We ran DD-r2SCAN + one-dimensional multiphonon theory with HSE06 coupling on N on O's site in anatase TiO2 [I41/amd] (net spin 1 μB at charge +2 and 0 μB at charge +1, in a metastable form at charge +2) (remark: one charge is never the lowest (negative U); the host also self-traps holes; from an extrapolated curve; such values missed their lab check badly, and real capture can be far faster) and found that its direct NMP hole capture cross section, 300 K, charge state +1 is 2.7e-19 cm². We ran HSE06 + one-dimensional multiphonon theory on C on O's site next to interstitial H in HfZrO4 [Pc] (on the O site with 1 Hf + 2 Zr neighbours at a mean 2.11 Å, net spin 0 μB at charge +3 and 1 μB at charge +2, in a metastable form at charge +2) (remark: it has rearranged away from the named sites; one charge is never the lowest (negative U); the carrier changes its orbital on the way; the host also self-traps holes; depends on where the coupling is taken; such values missed their lab check badly, and real capture can be far faster) and found that its direct NMP hole capture cross section, 300 K, charge state +2 is 1.8e-19 cm², its direct NMP hole capture cross section, 150 K, charge state +2 is 1.1e-20 cm², its direct NMP hole capture cross section, 450 K, charge state +2 is 7.7e-19 cm², its direct multiphonon hole capture coefficient at 300 K for the defect in charge state +2 is 1.3e-12 cm³/s and its Ea(σp) near 300 K, q = +2 before capture is 0.10 eV. We ran HSE06 + one-dimensional multiphonon theory on a pair made of a tin substitutional on hafnium and a carbon substitutional on oxygen (Sn_Hf–C_O) in monoclinic HfO2 (on the O site with 3 Hf neighbours at a mean 2.08 Å, net spin 2 μB at charge 0 and 1 μB at charge -1, in a metastable form at charge -1) (remark: one charge is never the lowest (negative U); the spin is unsure; such values missed their lab check badly, and real capture can be far faster) and found that its σn(T = 300 K) for direct multiphonon capture of an electron at a defect of charge 0 is 6.7e-22 cm², its σn(T = 150 K) for direct multiphonon capture of an electron at a defect of charge 0 is 8.9e-23 cm², its σn(T = 450 K) for direct multiphonon capture of an electron at a defect of charge 0 is 5e-21 cm², its electron trapping coefficient at 300 K via direct multiphonon emission, trap charge state 0 prior to capture is 6.3e-15 cm³/s and its Ea of the electron capture cross section around 300 K, defect initially in charge state 0 is 0.11 eV. We ran r2SCAN + one-dimensional multiphonon theory with HSE06 coupling on a beryllium substitutional on aluminum (Be_Al) in sapphire (Al2O3) (net spin 3 μB at charge +2 and 2 μB at charge +1) (remark: the spin is unsure; one charge would lose its carrier to a band; such values missed their lab check badly, and real capture can be far faster) and found that its direct NMP hole capture cross section, 300 K, charge state +1 is 1e-22 cm². We ran r2SCAN + one-dimensional multiphonon theory with HSE06 coupling on an arsenic substitutional on gallium (As_Ga) in β-Ga2O3 [C2/m] (on the Ga site with 6 O neighbours at a mean 2.00 Å, net spin 1 μB at charge +1 and 0 μB at charge 0, in a metastable form at charge +1) (remark: one charge is never the lowest (negative U); the host also self-traps holes; depends on where the coupling is taken; such values missed their lab check badly, and real capture can be far faster) and found that its direct NMP hole capture cross section, 300 K, charge state 0 is 7.5e-19 cm². We ran HSE06 + one-dimensional multiphonon theory on a magnesium substitutional on zirconium (Mg_Zr) in monoclinic ZrO2 [P2_1/c] (net spin 1 μB at charge +1 and 0 μB at charge 0) (remark: the same atoms are lower as another defect; the host also self-traps holes; from an extrapolated curve; near or past the s-wave limit, so it only shows fast capture; such values missed their lab check badly, and real capture can be far faster) and found that its direct NMP hole capture cross section, 300 K, charge state 0 is 1.4e-14 cm², its direct NMP hole capture cross section, 150 K, charge state 0 is 1.9e-14 cm², its direct NMP hole capture cross section, 450 K, charge state 0 is 1.2e-14 cm², its direct multiphonon hole capture coefficient at 300 K for the defect in charge state 0 is 9.2e-08 cm³/s and its Ea(σp) near 300 K, q = 0 before capture is -0.01 eV. We ran HISS + one-dimensional multiphonon theory with HSE06 coupling on a silver substitutional on magnesium (Ag_Mg) in MgO [Fm-3m] (net spin 1 μB at charge +2 and 2 μB at charge +1) (remark: the carrier changes its orbital on the way; other routes probably dominate; depends on where the coupling is taken; such values missed their lab check badly, and real capture can be far faster) and found that its direct NMP hole capture cross section, 300 K, charge state +1 is 4.1e-22 cm². We ran HISS + one-dimensional multiphonon theory with HSE06 coupling on a pair made of hydrogen in an interstitial position and a boron substitutional on aluminum (H_i–B_Al) in wurtzite AlN (net spin 0 μB at charge +1 and 1 μB at charge 0) (remark: one charge is never the lowest (negative U); other routes probably dominate; such values missed their lab check badly, and real capture can be far faster) and found that its σn(T = 300 K) for direct multiphonon capture of an electron at a defect of charge +1 is 1.8e-16 cm².